Simulation summary

the reaction HCOOH* → HCO* + OH* on Ru(0001) precovered with 1.3 PhEt per nm², 1.59 nm² cell, PhEt: ethylbenzene by rev-vdW-DF2 (remark: not checked against measurements; an adsorbed state may be short-lived) -> reaction energy with each species adsorbed separately -0.67 eV
*Al(CH3CH(CH2)CH3)3F → *Al(CH3CH(CH2)CH3)3 + *F on RhAl(110) (Al/Rh termination) by rev-vdW-DF2 (remark: this method puts whole depositions too far uphill) -> reaction energy with each species adsorbed separately 0.59 eV
otherwise H-covered 4H-SiC(11-20), reaction H(g) + SiH3* → SiH2* + H2(g) (abstraction by a radical) at a surface Si atom, H on an adjacent C, 1.07 nm² surface cell by RPBE//r2SCAN+rVV10 (remark: not checked against measurements) -> ΔE_rxn from the separated reactants to the separated products -0.92 eV
the reaction CH3CH2CH2CH* → CH3CH2CH2C* + H* on Mo(110) by optB88-vdW//rev-vdW-DF2 (remark: not checked against measurements) -> reaction energy with each species adsorbed separately -0.69 eV
monoclinic HfO2(001) with a bridging hydroxyl coverage of 7.6 OH/nm², reaction O-H* + TaCl5 → O-TaCl4* + HCl (first ligand exchange), 1.06 nm² supercell by RPBE//r2SCAN+rVV10 (remark: not checked against measurements; other bonds change too) -> ΔE_rxn from the separated reactants to the separated products 0.27 eV, product-complex energy relative to the separated reactants (products adsorbed, not yet desorbed) 0.39 eV, energy of desorption of the gaseous product -0.11 eV
Si30C10O55H30 supercell representing OSG (SiCOH) with 1 terminal methyl per 3 Si, reaction Si-O + H2O → Si-OH + H-O of one molecule with one Si-O bond, for one representative 1.62 Å Si–O bond, attacked Si coordinated by 4 O, leaving O by 2 Si, Si–O–Si angle 132° by r2SCAN on r2SCAN+rVV10 geometries (remark: the same calculation in r2SCAN+rVV10 missed its lab check on reaction energies; the glass is a bond-switching model) -> reaction energy ΔE referenced to the isolated molecule and the bare glass, negative if favorable 0.31 eV
decomposition of adsorbed CCHCO to adsorbed CHC and adsorbed CO on the Ir(111) surface by optB88-vdW//rev-vdW-DF2 (remark: not checked against measurements) -> reaction energy with each species adsorbed separately -0.43 eV
pristine α-Al2O3(0001), ligand transfer O* + Hhfac → O-H* + hfac*, which hands hfac to a top Al atom (originally bonded to 3 O), 1.37 nm² supercell by ωB97M-V//r2SCAN+rVV10 (remark: not checked against measurements) -> energy change from the separated reactants to the product -2.25 eV, reaction energy (from the separated reactants to the product, in the surface's lowest form found) -3.04 eV
CH3N(C)CHCH* → CH3N(C)CHC* + H* on Al/Co-terminated CoAl(110) by r2SCAN+rVV10//rev-vdW-DF2 (remark: not checked against measurements; the energy of spin polarization is rev-vdW-DF2's; the program warned about an electronic state; the slab's lower magnetic state isn't used) -> reaction energy with each species adsorbed separately -0.38 eV
amorphous SiO2 surface with an OH density of 4.1 nm⁻², reaction W(CO)6 → W(CO)5* + CO at a full inhibitor layer of (dimethylamino)trimethylsilane (bound by SiMe3(NMe2) + H* → SiC3H9* + C2H7N; 2.8 per nm²), surface cell area 1.45 nm² by HSE06-D3(BJ)//r2SCAN+rVV10 (remark: not checked against measurements; one patch of a glass that a learned potential made; the slab has a lower form) -> reaction energy before product desorption, relative to the separated reactants 1.23 eV, ΔE_rxn (separated reactants → separated products) 1.33 eV
CH3NCH2* dissociation into CH3N* and CH2* on the Ni/Si-terminated NiSi(111) surface by r2SCAN+rVV10//rev-vdW-DF2 (remark: not checked against measurements) -> reaction energy with each species adsorbed separately -0.36 eV
reaction Al(Me-amd)(CH3)* → Al(Me-amd)* + CH3* on Al-terminated θ-CuAl2(001), Me-amd: N,N'-dimethylacetamidinate by rev-vdW-DF2 (remark: this method puts whole depositions too far uphill) -> reaction energy with each species adsorbed separately 0.40 eV
the reaction (Cp)* → cyclo[CCHCHCHCH]* + H* on Co(0001) by optB88-vdW//rev-vdW-DF2 (remark: not checked against measurements) -> reaction energy with each species adsorbed separately 0.66 eV
CHCO* + O* -> CCO* + OH* on Cu (111) by optB88-vdW//rev-vdW-DF2 (remark: not checked against measurements) -> reaction energy with each species adsorbed separately -0.55 eV
COOH* → CO2* + H* on Rh(111) by rev-vdW-DF2 (remark: not checked against measurements) -> reaction energy with each species adsorbed separately 0.13 eV
the reaction cyclo[C(CCH2)CHCHCHCH]* → cyclo[C(CCH2)CCHCHCH]* + H* on Ru/Si-terminated CsCl-type RuSi(110) by RPBE//rev-vdW-DF2 (remark: not checked against measurements) -> reaction energy with each species adsorbed separately -0.15 eV